* cubic CsLiMoO<sub>4</sub>: SevenNet-l3i5 (machine-learned potential) longitudinal wave speed c<sub>L</sub> in a polycrystal 3.836 km s⁻¹, S-wave velocity of the polycrystalline material 1.862 km s⁻¹, θ<sub>D</sub> from the mean sound velocity 220.6 K
* PdSnSe [P2<sub>1</sub>3]: MACE-MPA-0 (machine-learned potential) longitudinal wave speed c<sub>L</sub> in a polycrystal 3.672 km s⁻¹, S-wave velocity of the polycrystalline material 1.817 km s⁻¹, θ<sub>D</sub> from the mean sound velocity 217.1 K